DFT results

When Ge(As) in AlAs (charge +1, 2 unpaired electrons) is calculated with HSE (remark: rough, as its electronic state depends on the k-points), the smallest eigenvalue of the on-site force-constant matrix of Ge is 4.4 eV/Å², the on-site force constant of Ge along the intermediate principal axis is 4.4 eV/Å² and the maximum principal value of the onsite force-constant tensor Φ_ii of the germanium atom is 10.8 eV/Å².